Calculated properties

According to DFT (PBEsol), a Fe substitutional on In (Fe_In) (site 5 of 8) in In₈PAs₇ (Cm, #8) (1 in 16) (remark: doubtful: the moment doesn't fit the electron count, so bands are partly filled on this k-mesh) has a cell spin magnetic moment of 3.222 Bohr magnetons and a max. atomic spin moment ms of 2.656 Bohr magnetons.

At the r2SCAN meta-GGA level, Sb substituting for Se in Ga3AlSeTe5 (Cm) (1 in 5) shows a cell spin magnetic moment of 1 Bohr magnetons and a max. atomic spin moment ms of 0.350 Bohr magnetons.

According to r2SCAN meta-GGA, a Cr substitutional on vanadium (Cr_V) (site 3 of 3) in vanadium tin oxide V₃SnO₈ (P1, #1) (1 in 9) has a cell spin magnetic moment of 10 Bohr magnetons and a max. atomic spin moment ms of 2.456 Bohr magnetons.

According to r2SCAN meta-GGA, a Ta substitutional on Y (Ta_Y) (site 1 of 2) in C-type yttria (1 in 16) (remark: doubtful: the moment doesn't fit the electron count, so bands are partly filled on this k-mesh) has a cell spin magnetic moment of 1.595 Bohr magnetons and a max. atomic spin moment ms of 0.538 Bohr magnetons.

At the rVV10 level, a Fe substitutional on Si (Fe_Si) in copper metasilicate (CuSiO₃) (Pmma, #51) (1 in 6) (remark: not the ground state) shows a cell spin magnetic moment of 4 Bohr magnetons and a max. atomic spin moment ms of 3.188 Bohr magnetons.

At the DFT-LDA level, a neutral B vacancy defect (Vac_B) (site 1 of 2) in InAlB₂N₄ (Pm, #6) (32-atom cell) (remark: doubtful: the moment doesn't fit the electron count, so bands are partly filled on this k-mesh) shows a cell spin magnetic moment of 2.817 Bohr magnetons and a max. atomic spin moment ms of 0.582 Bohr magnetons.

At the AM05 level, a neutral H interstitial in BaHOCl (Pnma) (32-atom cell) shows a cell spin magnetic moment of 1 Bohr magnetons and a max. atomic spin moment ms of 0.296 Bohr magnetons.

At the r2SCAN+D3(BJ) level, a Ga substitutional on Sn (Ga_Sn) in hafnium zirconium tin selenide HfZr₂SnSe₈ (P3̄m1, #164) (1 in 4) (remark: doubtful: the moment doesn't fit the electron count, so bands are partly filled on this k-mesh) shows a cell spin magnetic moment of 0.790 Bohr magnetons and a max. atomic spin moment ms of 0.091 Bohr magnetons.

According to SOGGA, a neutral S vacancy in KVS2O8 (R-3) (36-atom cell) (remark: doubtful: the moment doesn't fit the electron count, so bands are partly filled on this k-mesh) has a cell spin magnetic moment of 2.793 Bohr magnetons and a max. atomic spin moment ms of 1.044 Bohr magnetons.

According to DFT (PBEsol), a Si substitutional on Al (Si_Al) in aluminate sodalite Cd₄Al₆O₁₂Te (1 in 12) (remark: doubtful: the moment doesn't fit the electron count, so bands are partly filled on this k-mesh) has a cell spin magnetic moment of 0.547 Bohr magnetons and a max. atomic spin moment ms of 0.020 Bohr magnetons.

According to r2SCAN+rVV10, Pd substituting for Mo in wolframite-type MgMoO4 (P2/c) (1 in 4) has a cell spin magnetic moment of 2 Bohr magnetons and a max. atomic spin moment ms of 0.716 Bohr magnetons.

According to mTASK, a Cd substitutional on Al (Cd_Al) (site 2 of 2) in scandium gallium aluminum nitride Sc₃Ga₃Al₂N₈ (Cmm2, #35) (1 in 4) has a cell spin magnetic moment of 1 Bohr magnetons and a max. atomic spin moment ms of 0.272 Bohr magnetons.

At the mTASK level, Si substituting for Sb in U3Pd3Sb4 (I-43d) (1 in 16) shows a cell spin magnetic moment of 25 Bohr magnetons and a max. atomic spin moment ms of 2.260 Bohr magnetons.

At the r2SCAN+D3(BJ) level, an Ag substitutional on Cd (Ag_Cd) in cadmium stannate (Cd₂SnO₄) (Pbam, #55) (1 in 8) shows a cell spin magnetic moment of 1 Bohr magnetons and a max. atomic spin moment ms of 0.424 Bohr magnetons.

At the DFT (PBEsol) level, a neutral Na self-interstitial (Naᵢ) in cesium sodium iron bromide Cs₂NaFeBr₆ (I4/mmm, #139) (30-atom cell) (remark: not the ground state) shows a cell spin magnetic moment of 14 Bohr magnetons and a max. atomic spin moment ms of 3.758 Bohr magnetons.

According to DFT-LDA, a S substitutional on Cl (S_Cl) in MgO₈Cl₂ (P2₁/c, #14) (1 in 8) has a cell spin magnetic moment of 1 Bohr magnetons and a max. atomic spin moment ms of 0.507 Bohr magnetons.

At the DFT-LDA level, a neutral As self-interstitial (Asᵢ) in Al₆P₄AsSb (Pm, #6) (48-atom cell) (remark: doubtful) shows a cell spin magnetic moment of 0.007 Bohr magnetons and a max. atomic spin moment ms of 0.001 Bohr magnetons.

At the DFT (PBEsol) level, neutral Cu at an interstitial site (Cuᵢ) in calcium magnesium fluoride CaMgF₄ (C2/c, #15) (24-atom cell) shows a cell spin magnetic moment of 0.960 Bohr magnetons and a max. atomic spin moment ms of 0.163 Bohr magnetons.

At the r2SCAN+rVV10 level, a Se substitutional on F (Se_F) in potassium thallium gallium fluoride K₂TlGaF₆ (R3̄, #148) (1 in 18) shows a cell spin magnetic moment of 1 Bohr magnetons and a max. atomic spin moment ms of 0.477 Bohr magnetons.

At the DFT-LDA level, an In substitutional on Zn (In_Zn) in cadmium zinc telluride CdZnTe₂ (R3m, #160) (1 in 7) (remark: doubtful) shows a cell spin magnetic moment of 0.000 Bohr magnetons and a max. atomic spin moment ms of 0.000 Bohr magnetons.

At the BLYP level, a Fe substitutional on vanadium (Fe_V) in zircon lutetium orthovanadate (1 in 6) shows a cell spin magnetic moment of 3 Bohr magnetons and a max. atomic spin moment ms of 2.148 Bohr magnetons.

At the DFT (PBEsol) level, a neutral P vacancy defect (Vac_P) in InAlPAs (I2₁2₁2₁, #24) (32-atom cell) (remark: doubtful) shows a cell spin magnetic moment of 0.159 Bohr magnetons and a max. atomic spin moment ms of 0.012 Bohr magnetons.

At the DFT (PBEsol) level, a vanadium substitutional on Hf in hafnium silicate (HfSiO₄) (I4₁/amd, #141) (12.5% V) shows a cell spin magnetic moment of 1 Bohr magnetons and a max. atomic spin moment ms of 0.902 Bohr magnetons.

At the r2SCAN+rVV10 level, neutral antisite vanadium on the W sublattice (site 1 of 2) in tungsten molybdenum vanadium telluride W₂MoVTe₈ (P3m1, #156) (36-atom cell) (remark: doubtful: the moment doesn't fit the electron count, so bands are partly filled on this k-mesh) shows a cell spin magnetic moment of 3.625 Bohr magnetons and a max. atomic spin moment ms of 1.230 Bohr magnetons.

According to r2SCAN+D3(BJ)-ATM, a neutral As vacancy defect (Vac_As) (site 4 of 7) in indium gallium aluminum arsenide InGa₅AlAs₇ (R3m, #160) (42-atom cell) (remark: doubtful) has a cell spin magnetic moment of 0.111 Bohr magnetons and a max. atomic spin moment ms of 0.019 Bohr magnetons.

At the r2SCAN meta-GGA level, Sc substituting for Nb in ilmenite-type LiNbO3 (R-3) (1 in 8) shows a cell spin magnetic moment of 2 Bohr magnetons and a max. atomic spin moment ms of 0.484 Bohr magnetons.

At the r2SCAN meta-GGA level, neutral He at an interstitial site (Heᵢ) in lithium thallium iron fluoride LiTl₂FeF₆ (Fm3̄m, #225) (30-atom cell) shows a cell spin magnetic moment of 15 Bohr magnetons and a max. atomic spin moment ms of 4.161 Bohr magnetons.

At the DFT (PBEsol) level, a P substitutional on S (P_S) (site 1 of 3) in barium hafnium sulfide Ba₂HfS₄ (P2₁/m, #11) (1 in 16) shows a cell spin magnetic moment of 1 Bohr magnetons and a max. atomic spin moment ms of 0.431 Bohr magnetons.

At the vdW-DF-cx level, a neutral Cs vacancy in CsRhSe2 (P-3m1) (36-atom cell) (remark: doubtful) shows a cell spin magnetic moment of 0.002 Bohr magnetons and a max. atomic spin moment ms of 0.000 Bohr magnetons.

According to LDA+U, a Ge substitutional on P (Ge_P) in LiMnPO₅ (P1̄, #2) (1 in 4) has a cell spin magnetic moment of 1.001 Bohr magnetons and a max. atomic spin moment ms of 2.817 Bohr magnetons.

At the mTASK level, a Sc substitutional on Ca (Sc_Ca) in monocalcium aluminate (CaAl₂O₄) (P2₁/m, #11) (1 in 4) shows a cell spin magnetic moment of 1 Bohr magnetons and a max. atomic spin moment ms of 0.851 Bohr magnetons.

At the r2SCAN meta-GGA level, a neutral Hg vacancy defect (Vac_Hg) in nickel mercury fluoride NiHgF₆ (R3̄, #148) (32-atom cell) shows a cell spin magnetic moment of 2 Bohr magnetons and a max. atomic spin moment ms of 0.204 Bohr magnetons.